Formula & Space group & System & Method & Remark & Result \\
\hline
4H-silicon carbide & - & (F$_\text{C}$ + Si$_\text{C}$) complex & r2SCAN & - & lowest total energy found for defects 4.35 Å apart minus that of the nearest pair in the +3 charge state 0.35 eV; lowest total energy found for defects 4.36 Å apart minus that of the nearest pair in the +3 charge state 0.26 eV \\
PbAgNd (10-10) & P6$_{3}$mc & AgPb termination above 2 Nd & r2SCAN & - & displacement of surface silver atoms away from the middle of the slab -0.04 Å; displacement of surface lead atoms away from the middle of the slab 0.08 Å \\
BaSr3O4 & Cmmm & (010) surface, ending in Sr2O2 over BaSrO2, from the bulk band edges & r2SCAN & - & E$_{vac}$ − E$_{CBM}$ 0.72 eV \\
Al2O3 & Pbcn & Dy on Al's site, in the growth that favours it most & r2SCAN with HSE06 band edges & - & energy of defect formation with the Fermi level at the gap centre 3.01 eV \\
IrTa$_{2}$S$_{6}$ & C2/m & - & r2SCAN+rVV10 & - & layer strain upon isolation from the bulk 0.0 %; interlayer d-spacing of the bulk 6.05 Å; closest interlayer contact distance 3.55 Å \\
tetragonal tin monoxide & - & Vac$_\text{O}$-mediated C$_\text{O}$ diffusion, q=0 & HSE06 & - & barrier to migration along the (0 0 1) plane 1.06 eV; maximum saddle-point energy of jumps in which the solute moves 1.05 eV \\
B2 AuMg (100) & - & a half layer of Au termination above Mg & r2SCAN & - & WF 4.36 eV \\
orthorhombic molybdenum nickel boride (112) & - & B termination above Mo & r2SCAN & - & displacement of surface boron atoms away from the middle of the slab -0.08 Å \\
SrSiN$_{2}$ & P2$_{1}$/c & N$_\text{i}$ defect & HSE06 & - & (−/3−) CTL above the VBM 3.44 eV; (−/3−) CTL below the CBM 0.64 eV \\
Ti$_{3}$ZrN$_{4}$ & Pm-3m & Si in dilute solid solution & r2SCAN & it replaces Zr; with a chemical potential of -2.88 eV for the replaced atom & E$_{sol}$ relative to the pure solute element 0.21 eV \\
AlAuNd (001) & Pnma & Nd termination above Au & r2SCAN & - & azimuthally averaged tensile surface stress 2.7 N/m \\
TaMo4S10 & P1 & (010) surface, ending in 5 S over TaMo4 & r2SCAN+rVV10 & - & WF 6.12 eV \\
zinc-blende boron nitride & - & fluorine interstitial migration, q=+1 & CCSD(T) embedded in RPA+ & r2SCAN's barrier changed by +0.38 eV from the smaller supercell to the larger, so it may not be converged in the cell's size; r2SCAN's value in the smaller cell, where this and the later corrections are taken, differs from the larger cell's by 0.23 eV; The program warned of gap_may_close; A doubles amplitude reaches 0.22, so one determinant may be a poor start; this method missed its lab check & migration energy barrier for 3D percolation 1.76 eV \\
gamma-BiB3O6 & P21/c & O vacancy, site 4e at 0.19 0.53 0.32, in the growth that favours it most & r2SCAN with HSE06 band edges & further charges may be stable & energy of defect formation with the Fermi level at the gap centre 0.74 eV \\
Mo$_{2}$Se$_{3}$S & P3m1 & N$_\text{Se}$ defect, site 1b at 1/3 2/3 0.87 & r2SCAN+rVV10 with HSE06 band edges & - & number of unpaired electrons per defect of charge 0 1; number of unpaired electrons per defect of charge -1 0.00 \\
Ca3AsBr3 & Pm-3m & (110) surface, ending in half a plane of Ca2Br2 over CaAsBr, from the bulk band edges & r2SCAN+rVV10 & - & E$_{vac}$ − E$_{CBM}$ 1.56 eV \\
scheelite-type BaMoO4 & I41/a & O vacancy, in the growth that favours it most & r2SCAN with HSE06 band edges & further charges may be stable & energy of defect formation with the Fermi level at the gap centre 0.34 eV \\
orthorhombic TiLa$_{2}$O$_{5}$ (210) & - & O termination above 2 O & r2SCAN & - & azimuthally averaged tensile surface stress 1.7 N/m \\
ZrSiO4 & I41/amd & F on O's site next to P on Si's site & HSE06 & the host may rearrange around F_O(-1) & binding energy (positive = bound) for F$_\text{O}^{-}$ + P$_\text{Si}^{+}$ → (F$_\text{O}$-P$_\text{Si}$)$^{0}$ 1.96 eV \\
Zr3NiRhPdAl3 & P-6 & (11-21) surface, ending in NiAl over Zr & r2SCAN & - & WF 4.29 eV \\
rubidium tetrachlorocadmate & I4/mmm & excess electron self-trapped as a small polaron & r2SCAN+rVV10 & - & stabilisation energy of the self-trapped state 0.16 eV; E$_{c}$ − E$_{t}$ 1.22 eV; structural distortion energy ΔE$_{dist}$ 1.06 eV \\
CuLa$_{3}$GeSe$_{7}$ & P6$_{3}$ & Sb$_\text{Ge}$ defect & r2SCAN+rVV10 with HSE06 band edges & - & (+/0) CTL above the VBM 1.11 eV; (+/0) CTL below the CBM 1.03 eV; (0/−) CTL above the VBM 1.36 eV; (0/−) CTL below the CBM 0.79 eV \\
Mg$_{5}$Te$_{4}$Se & P3m1 & Vac$_\text{Se}$ defect, site 1b at 1/3 2/3 0.02, in the growth that favours it most & r2SCAN+rVV10 with HSE06 band edges & - & formation energy in the +2 charge state with the Fermi level at the valence band maximum -1.61 eV; formation energy in the +1 charge state with the Fermi level at the valence band maximum 0.11 eV; formation energy in the 0 charge state with the Fermi level at the valence band maximum 1.46 eV; formation energy in the -1 charge state with the Fermi level at the valence band maximum 4.30 eV; formation energy in the -2 charge state with the Fermi level at the valence band maximum 7.49 eV \\
Y3CoO6 & Cmc21 & (100) surface, ending in half a plane of O over Y, half a plane of O and YCoO2, from the bulk band edges & r2SCAN+U & - & E$_{vac}$ − E$_{CBM}$ 3.89 eV \\
ZB gallium arsenide & - & (B$_\text{Ga}$ + O$_\text{As}$) complex & HSE06 & B_Ga–O_As(-3) has rearranged away from the named sites; the host may rearrange around O_As(-1) & binding energy (positive = bound) for B$_\text{Ga}^{0}$ + O$_\text{As}^{-}$ + 2 e⁻ → (B$_\text{Ga}$-O$_\text{As}$)$^{3-}$ 1.08 eV \\
B2 nickel monoaluminide & - & Ta in dilute solid solution & r2SCAN & it replaces Al; with a chemical potential of -1.14 eV for the replaced atom & E$_{sol}$ relative to the pure solute element 0.13 eV \\
Ba1 Ca1 O6 Sn2 (010) surface & Pmn2₁ & top layer 2 O, then BaSn₂O, from the bulk band edges & HSE06 & - & E$_{vac}$ − E$_{CBM}$ 3.57 eV \\
Pt$_{5}$Se$_{4}$ (10-1) & P2$_{1}$/c & Se termination above Pt, Se and Pt & r2SCAN & - & azimuthally averaged tensile surface stress 1.1 N/m \\
NaCs$_{2}$C$_{6}$N$_{9}$ (11-20) & P6$_{3}$/m & N termination above N, 4 C (out of C$_{4}$N$_{4}$), 4 N (out of C$_{4}$N$_{4}$) and N, from the bulk band edges & HSE06 & - & ionization potential (IP) 7.30 eV \\
rhombohedral perovskite lanthanum aluminate & - & (Sr$_\text{La}$ + Vac$_\text{O}$) complex & HSE06 & - & binding energy (positive = bound) for neutral defects 3.87 eV \\
δ-SnAu & - & Vac$_\text{Au}^{0}$ defect, Au-rich & r2SCAN & - & energy of formation 0.50 eV \\
ZnHgS$_{2}$ & P-4m2 & Li$_\text{Zn}$ defect & r2SCAN with HSE06 band edges & further charges may be stable & (+/−) CTL above the VBM 0.07 eV; (+/−) CTL below the CBM 1.46 eV \\